Crystal; Space group; System; Functional; Remark; Result
Hf4S4SeTe3; P1; -; r2SCAN+D3(BJ); -; "lattice constant a 3.758 Å; lattice parameter b 6.506 Å; lattice constant c 13.19 Å"
Ca2Cu3Ge; P63/mmc; Ga_Ge center, substituted fraction x = 1/6; r2SCAN+D3(BJ)-ATM; -; substitution energy E_sub 0.24 eV
U4B3C5; Pmm2; Sc_U center (site 1 of 4), x_Sc = 25%; HSE06; -; electronic DOS in a window of about ±0.4 eV centered on the Fermi energy 0.434 states/eV per atom
Ge4Si11C; Pm; Mg_Si center (site 9 of 11), substituted fraction x = 1/22; PBEsol; doubtful: the cell, or its vacuum, may be too small for this result; electronic DOS in a window of about ±0.4 eV centered on the Fermi energy 0.129 states/eV per atom
CaZrCu2; P4/mmm; neutral Cu-on-Zr antisite, 32-atom cell, from the pure elements; LDA; doubtful: it includes the strain energy of another functional's geometry; ΔE_f 1.32 eV
TiV4W; F-43m; -; WC; -; electronic DOS in a window of about ±0.4 eV centered on the Fermi energy 1.391 states/eV per atom
ScPdZn4; F-43m; Sc_Zn⁰ center, pure-element reservoirs, 24-atom supercell; MACE-MPA-0 (machine-learned potential); -; ΔE_f 1.11 eV
MgZn4Se4Te; Cm; (010) surface, 4.1 Å thick film; PBEsol; -; CBM depth below vacuum 3.26 eV